First-principles data

SnNbTi₂ (space group No. 123), molybdenum at the titanium position, on 1 of 16 sublattice sites by r2SCAN+SOC (remark: doubtful: it includes the strain energy of another functional's geometry) → substitution energy E_sub 0.5 eV
YPdAl5 (space group P4/mmm), In substituting for Pd, 1 in 4 by SG4 → substitution energy E_sub 3.9 eV
RuTa₃ (space group No. 223), zirconium at the tantalum position, on 1 of 24 sublattice sites by optB86b-vdW (remark: doubtful: it includes the strain energy of another functional's geometry) → substitution energy E_sub 0.3 eV
Sr3BiO6 (space group R-3), Sn substituting for Bi (site 2 of 2), 1 in 4 by rev-vdW-DF2 → substitution energy E_sub -0.1 eV
1T-zirconium ditelluride, hafnium at the zirconium position, on 1 of 9 sublattice sites by rev-vdW-DF2 → substitution energy E_sub 0.2 eV
Sn₃TiS₂Se₆ (space group No. 156), zirconium at the titanium position, on 1 of 4 sublattice sites by MACE-MPA-0+D3(BJ) (machine-learned potential) → substitution energy E_sub -0.9 eV
Al₄Ga₃CuCa₂ (space group No. 21), mercury at the gallium position (5-fold site), on 1 of 9 sublattice sites by GAM → substitution energy E_sub 0.9 eV
Al₃Ru₂ (space group No. 139), iron at the aluminum position (next to 6 Al and 8 Ru), on 1 of 15 sublattice sites by r2SCAN+rVV10 (remark: doubtful: it includes the strain energy of another functional's geometry) → substitution energy E_sub 1.5 eV